Computed values

- cubic K2NaYF6: r2SCAN (remark: has imaginary modes) largest imaginary phonon frequency -94 cm^-1, max. phonon frequency 520 cm^-1
- Ag4CuF5 [I4/m, #87]: r2SCAN (remark: has imaginary modes) largest imaginary phonon frequency -46 cm^-1
- RbCoCrF6 [C2/m, #12]: r²SCAN+U (remark: has imaginary modes) largest imaginary phonon frequency -46 cm^-1, max. phonon frequency 643 cm^-1, maximum longitudinal phonon frequency at the Gamma point 623 cm^-1
- Ag3BiF8 [P2]: r2SCAN (remark: has imaginary modes) largest imaginary phonon frequency -149 cm^-1